Calculated properties

wurtzite-structure Al₀.₇₅Sc₀.₂₅N with 6.25% anion-site occupancy by oxygen and 2.08% charge-compensating metal-site vacancies, (0001) layer under equibiaxial strain of -3%, one Al₃₅Sc₁₂N₄₅O₃ special quasi-random cell, domain-wall-free polarity inversion through the h-BN-like layered structure | LDA (remark: not checked against measurements) | switching barrier: 469.8 meV per formula unit | energy of the reversed state relative to the start, with the dopants left in place: 9.4 meV per formula unit
the reaction CH3OH* → CH3* + OH* on Rh(111) precovered with 2.5 Me-amd per nm², 1.57 nm² cell, Me-amd: N,N'-dimethylacetamidinate | optB88-vdW//rev-vdW-DF2 (remark: the same calculation in rev-vdW-DF2 missed its lab check on clean surfaces' barriers; the barrier may be too high, as the path starts above the reactants' lowest state; it binds differently on the clean surface; the clean surface's cell may differ in width) | energy of the transition state less that on the clean surface, both relative to the gas: -0.04 eV
HF-promoted hydrolysis of the Si-O linkage of Si(OH)₃-OH in water, associative alternative to the lowest reaction path identified, at 1 M etchant with 3 more explicit waters | r2SCAN-D4/SMD//B3LYP-D4 (remark: this method missed its lab check) | Gibbs energy barrier at 25 °C (largest rise from the reactants or any minimum reached first): 73.3 kJ/mol
4H-SiC, substitutional Re on the C site, 4H, C k site, charge state +1, 2 unpaired electrons, off-site Re, free-carrier scattering neglected, defect concentration 1×10²⁰ cm⁻³, directionally averaged | r2SCAN + T-matrix and Boltzmann transport (remark: this method missed its lab check on dopants that give free carriers; the defect's scattering is probably a little low; leaves out scattering by the defect's spin or reorientation) | reduction of the lattice thermal conductivity at 300 K: 75 % | added thermal resistivity at 300 K: 6.9 m K/kW
otherwise hydrogen-terminated Si(110) surface, band of the Si-H stretch of SiH bonded to three Si (2 modes per cell) beside the reacting site before the step SiH2Cl2(g) → SiH2Cl* + Cl* (at two bonded surface atoms (bare Ge and bare Ge)), slab model with a cell area of 1.3 nm² | r2SCAN+rVV10 | mean length of the stretching bonds: 1.496 Å | Cartesian force constant between the bond's two atoms (along the bond): 15.7 eV/Å²
α-cristobalite SiO2(101) with 4.9 F per nm², ligand transfer F* + Si(CH3)3(OCH3) → OCH3* + SiF(CH3)3, which hands OCH3 to a top Si atom (originally bonded to 3 O and 1 F), 1.63 nm² cell | ωB97M-V//r2SCAN+rVV10 (remark: r2SCAN+rVV10 missed its lab check on barriers; a higher saddle may lie on the way) | activation barrier (from the adsorbed state): 1.10 eV | transition-state energy (relative to the separated reactants): 0.62 eV | reverse barrier (from the adsorbed products): 1.25 eV | overall barrier (largest rise from any state to a later one, desorption included): 1.10 eV
zinc-blende GaP (F-43m), interstitial Cr, in the lowest form on its migration path | r²SCAN (remark: not checked against measurements) | isotropic principal value of the elastic dipole (positive if it expands the crystal) (charge +1, Fermi level at the valence band top): 6.8 eV
monoclinic HfO₂, Cu–S defect pair (Cuᵢ–S_O), charge +2, spin 1/2, on the O site with 3 Hf at a mean 2.08 Å, about C1 symmetry, nucleus: O with 3 Hf at 2.08 to 2.10 Å, 4.67 Å from the atom with the most spin | r2SCAN on HSE06 geometries | quadrupole coupling eQVzz/h of ¹⁷O: -1.05 MHz | net spin on the atom (in its Voronoi cell): 0.020 electrons
Ta (No. 229), freestanding 2.96-nm-thick (111)-oriented thin film, 31-layer slab at 300 K, current in the [101̄] direction | PBEsol + non-self-consistent spin-orbit coupling on rescaled r2SCAN geometries (remark: not checked against measurements; functionals differ widely on its moments) | ballistic conductance per width: 29.5 G₀/nm | ballistic conductance per cross-sectional area: 0.778 ×10¹⁵ S/m² | ratio to the bulk's ballistic conductance per area: 0.431 | ratio to the bulk's conductivity (at the same constant relaxation time): 0.202
asymmetric 69° grain boundary (-3 -7 5)/(3 -1 11) in L10 TiAl | PBEsol + Landauer transport (remark: the same calculation in r2SCAN missed its lab check on pure metals' clean boundaries; without spin, though a magnetic state lies lower) | specific resistance: 1.78 fΩ m² | mean electron reflection probability (incident from the (-3 -7 5) grain): 62.0 % | mean electron reflection probability (incident from the (3 -1 11) grain): 57.3 % | Landauer conductance per area: 0.3350 ×10¹⁵ S/m²
an O vacancy near the interface of amorphous Al2O3 on ZnO(11-20), 4.2 Å into the amorphous Al2O3 from interface 2, at a site bonded to 3 Al | HSE (remark: one site in one model; one charge is only metastable; not converged with the cell's size; a lower structure may be missing; this method missed its lab check; includes rebonding) | vertical level above valence band of ZnO (charge +1 to +2): 0.69 eV | relaxation energy after the vertical transition (charge +1 to +2): 4.57 eV | mass-weighted displacement ΔQ between the charge states (+2/+1): 18.2 amu^½ Å
an N vacancy near the interface of Si3N4 on Si(111), 3.2 Å into the amorphous Si3N4 from interface 1, at a site bonded to 3 Si | HISS (remark: one site in one model; the same calculation in HSE06 missed its lab check) | effective correlation energy U (charge 0): 0.76 eV
hexagonal GeO₂, vacancy–Hf defect pair (V_Ge–Hf_Ge), q = 0 | r²SCAN | Bader charge of O (one atom 0.9 Å from the defect's centre): -1.27 e | Bader charge of O (mean over 2 atoms 2.5 Å from the defect's centre, the lower in value of 2 sorts there): -1.24 e | Bader charge of O (one atom 2.5 Å from the defect's centre, the higher in value of 2 sorts there): -0.10 e | Bader charge of Ge (one atom 2.6 Å from the defect's centre): 2.54 e | Bader charge of O (one atom 2.9 Å from the defect's centre): -1.27 e | Bader charge of O (one atom 3.4 Å from the defect's centre, the 3rd highest in value of 3 sorts there): -1.26 e
aqueous Si-O scission with HF₂⁻ as the etching species (SiF₃-OSiH₃ cluster for SiO₂), associative alternative to the lowest reaction path identified, at 1 M etchant with 4 more explicit waters | ωB97M-V/SMD//B3LYP-D4 (remark: this method missed its lab check) | Gibbs energy barrier at 25 °C (largest rise from the reactants or any minimum reached first): 27.7 kJ/mol
inward transport of atomic oxygen at the NbSi₂ (101̄2) facet terminated by silicon, initial state: most stable surface site, final state: most stable subsurface site down to 2.15 Å, moving atom: the most weakly adsorbed of 10 O per cell (9.8 nm⁻²), others remain adsorbed | rev-vdW-DF2 (remark: not checked against measurements; the layer reconstructs the surface, and other reconstructions may be lower; metastable, as a structure with one of the layer's atoms under the surface lies lower; the saddle leads to a state with another adatom moved) | overall barrier (without zero-point energy): 2.29 eV | zero-point correction to the barrier: -0.02 eV | rate prefactor (300 °C): 7.1e+12 s⁻¹
P63mc phase of AlN incorporating 1.3×10²¹ C atoms per cm³ in place of 2.78% of its Al atoms, q = 0 dopants in a periodic supercell, undoped-host r2SCAN lattice parameters, site symmetry C_s, scalar-relativistic | r²SCAN (remark: not checked against measurements) | share of the conduction band edge on C: 12 % | spin splitting of the conduction band edge (minority minus majority): 0.067 eV
Re at the coincidence interface of Cu(111) with bcc Ta(110), one solute atom per 0.78 nm², matched at 14:10 surface cells, rotated by 10.2°, Ta strained by 3.1% and -2.7% | r²SCAN (remark: this method missed its lab check; an idealized interface, with no sites tried inside the Ta; the conductor would break within itself first) | Rice-Wang change in the work of separation per solute atom (negative if embrittling) (solute on the Ta fracture surface): 0.45 eV | change in the work of separation per area (solute on the Ta fracture surface): 0.09 J/m²
clean Ge(001)-2×1, band of the Ge-Si stretch of SiH2 bonded to C and Ge (one mode per cell) at the reacting site after the step SiH3CH3(g) → SiH2CH3* + H* (at the two atoms of one dimer (bare Ge and bare Ge)), 2.6 nm² cell | rev-vdW-DF2 (remark: the product may have lower forms) | harmonic wavenumber: 332 cm-1
beta-Si₃N₄ (0001) (clean surface), surface N atom (bonded to H and 2 Si; 0.3 Å below the adsorbate-free surface's top heavy atom) beside reacted hexafluoroacetylacetone (enol) (split into C5HF6O2 (on N and Si) and H (on N)), adsorbed at a surface density of 0.67 × 10¹⁴ per cm² | r2SCAN ΔSCF on r2SCAN+rVV10 geometries (remark: its lab check passed, but had no case like this; the surface is metastable, as it has a lower form; other products may be lower) | core-level N 1s binding energy (from the vacuum level of the adsorbate-free surface, calibrated to one measured line): 403.21 eV | core-level N 1s binding-energy shift (relative to the substrate's own line): 0.57 eV | initial-state part of the N 1s shift (relative to the substrate's own line): -0.05 eV | final-state (screening) part of the N 1s shift (relative to the substrate's own line): 0.62 eV
atomic Si adsorbed on Si-terminated Mo3Si(110) precovered with 11.8 O per nm², periodic surface cell of 1.35 square nanometres | r2SCAN+rVV10//rev-vdW-DF2 (remark: the same calculation in rev-vdW-DF2 missed its lab check on clean surfaces; the surface itself rearranges; the layer rearranges into a higher form than its reference, and a lower one may exist; the layer has a lower arrangement that the search missed) | formation energy (against SiH4(g) and H2(g)): -0.03 eV | change in adsorption energy from the clean surface (positive if weaker): 0.48 eV
gas-phase protolytic ligand exchange between HfCl₄ and CH₃C(O)OH forming Hf(CH₃C(O)O)Cl₃ and HCl | CCSD(T)//ωB97X-D3(BJ) (remark: the same calculation in ωB97M-V missed its lab check on activation energies; its basis overbinds saddles with such heavy atoms, so the barrier is probably too low) | activation enthalpy at 298 K (from separated reactants, singlet path): -13.5 kJ/mol
Si₂H₆(ads) → SiH₃SiH₂(ads) + H(ads) on Me-amd-precovered (2.4 nm⁻²) Ru(101̄5), 1.69 nm² cell, Me-amd: N,N'-dimethylacetamidinate | optB88-vdW//rev-vdW-DF2 (remark: the same calculation in rev-vdW-DF2 missed its lab check on clean surfaces' barriers; an adsorbate has partly split; an adsorbed state may be short-lived; it may split as it lands) | activation barrier from the adsorbed reactant: 0.06 eV
cyclo[CH(SiI2)CHCHCHCH] adsorbed on Si/Ti-terminated C54-TiSi2(131) (axes a < b < c) | RPBE//rev-vdW-DF2 (remark: the same calculation in rev-vdW-DF2 missed its lab check; some starts fell apart, so it may be short-lived) | formation energy (against HI(g), SiH4(g), CH4(g) and H2(g)): 4.29 eV
bare Pd(111) surface, ordered monolayer of the amine C18H39N (R-NH2 → RNH2*, R = octadecyl), packing density 3.81 molecules/nm², 1 per supercell | rev-vdW-DF2 (remark: not checked against measurements; r2SCAN+rVV10's magnetism here may be an artefact) | reaction energy per molecule (from the uncoated surface and the gas, negative if favourable): -2.47 eV | reaction energy per area (from the uncoated surface and the gas, negative if favourable): -9.4 eV/nm² | work function of the uncoated surface: 5.63 eV